## Si0.5Ge0.5(100)-(2×1), with one F on each dimer atom, etch step (*Ge)2(*SiF)GeF + HF(g) → (*Ge)2GeF2 + *SiHF (HF breaking the Ge-Si dimer bond), 1.22 nm² cell
transition-state theory on rev-vdW-DF2//r2SCAN+rVV10 results
remark: r2SCAN+rVV10 missed its lab check on barriers; one random arrangement of the alloy
log10(rate/s⁻¹) per free site, from the gas at 1 Torr and 25 °C: -14.3
log10(rate/s⁻¹) per free site, from the gas at 1 Torr and 250 °C: -6.8
log10(rate/s⁻¹) per free site, from the gas at 1 Torr and 600 °C: -2.7
log10 k_ads→TS (s⁻¹) at 25 °C, adsorbed state as reactant: -9.4
log10 k_ads→TS (s⁻¹) at 250 °C, adsorbed state as reactant: 0.2
log10 k_ads→TS (s⁻¹) at 600 °C, adsorbed state as reactant: 5.4

## the reaction AlClI2* → AlI2* + Cl* on Al-terminated θ-CuAl2(001)
optB88-vdW//rev-vdW-DF2 results
remark: this method puts whole depositions too far uphill
ΔE_r (each adsorbed species calculated separately): -0.05 eV

## a-In–Ga–Zn–O with cation ratio In:Ga:Zn = 1:1:2, O atom (bonded to 2 In and 2 Zn; 3.20 Å from the defect) at interstitial H (charge +1; as a hydroxyl; nearest metals Zn at 2.5 Å, Zn at 2.6 Å, Zn at 2.6 Å, Zn at 2.9 Å and Zn at 3.0 Å)
HSE06 on r2SCAN geometries results
remark: such values missed their lab check; a learned potential made the glass; includes a lasting rearrangement of the glass
NQCC C_Q for ¹⁷O: 2.62 MHz

## rock-salt titanium carbide, chromium on the titanium site (CrTi)
RPBE results
remark: not checked against measurements
defect relaxation volume: -3.7 Å³
solute local moment: 1.0 μ_B
change in total magnetic moment due to the defect: 1.1 μ_B
strain derivative of the formation energy under tensile biaxial strain in the (001) plane: 84 meV/%
slope of defect formation energy vs. axial tensile strain, uniaxial stress in the [100] direction: 34 meV/%

## alpha-Ga2O3 (space group R-3c), As on O's site, charge -1, no free-carrier scattering, 1e20 defects/cm³
PBEsol (partly with r2SCAN force constants) + T-matrix and Boltzmann transport results
remark: the same calculation in r2SCAN missed its lab check on dopants that give free carriers; the defect's scattering is probably a little low
κ_L (⊥ c, 300 K): 10.5 W/m-K
lattice thermal conductivity along the c axis at room temperature: 11.1 W/m-K

## adsorbed CH2OH on Ir(111)
optB88-vdW//rev-vdW-DF2 results
remark: the same calculation in rev-vdW-DF2 missed its lab check
reaction energy to form it from the gases CH4, H2O and H2: 0.73 eV

## otherwise H-saturated Si(110) surface, band of the Si-H stretch of SiH bonded to three Si (2 modes per cell) at the reacting site before the step AsH3(g) → AsH2* + H* (at two bonded surface atoms (bare Si and bare Si)), 1.3 nm² cell
DFT (PBEsol) results
remark: not checked against measurements
surface-normal component of the infrared intensity per cell: 16 km/mol

## gas-phase reaction GeCl3(NHMe) → GeCl3 + NHMe
ωB97M(2)//PBE0-D3(BJ) results
remark: not checked against measurements
bond dissociation enthalpy at 298 K: 336.3 kJ mol⁻¹

## tetragonal dimolybdenum nitride (space group I41/amd, tetragonal), silicon diffusion by exchange with a vacancy, on Mo's site, paired with a vacancy of Mo
HSE06 on r2SCAN geometries results
remark: not checked against measurements; the host's order may not be its lowest; the perfect host can distort, which makes this less sure; a hybrid on so coarse a k-mesh is unreliable in a metal; activation energies built on it missed their lab check
migration energy for three-dimensional diffusion: 2.32 eV
E_saddle,max (solute hops) − E_min (solute–vacancy pair): 2.32 eV

## a-Al2O3 with an OH site density of 7.2 sites/nm², reaction [C2F3O2]* + Mo(CO)6 → [C2F3O2]Mo(CO)5* + CO at a full inhibitor layer of CF3COOH (bound by CF3COOH + OH* → C2O2F3* + H2O; 3.6 per nm²), 1.11 nm² cell
rev-vdW-DF2//r2SCAN+rVV10 results
remark: not checked against measurements; one patch of a glass that a learned potential made; the separated products may be too high; the slab has a lower form
ΔE_rxn (separated reactants → separated products): 0.92 eV

## reaction Al(CH3CH(CH2)CH3)(dmap)* → Al(dmap)* + CH3CH(CH2)CH3* on Al/Ni-terminated NiAl(110), dmap: 1-dimethylamino-2-propoxide
RPBE//rev-vdW-DF2 results
activation energy (E_a) relative to the adsorbed reactant state: 1.21 eV

## Cl + Cd system (two neutral atoms in free space), lowest electronic state found, relative to the separate atoms
scalar-relativistic MP2 results
remark: not checked against measurements; the basis may hold a barely bound electron too tightly
interaction energy at a separation of 0.45 Å: 2001.1 eV